WIn34N36 (space group #143), (10-11) facet
functional: r2SCAN
remark: may be polar
surface energy: 1.74 J/m2

IrSiP (space group Pmn21), (110) surface
functional: r2SCAN
surface energy: 1.55 J/m2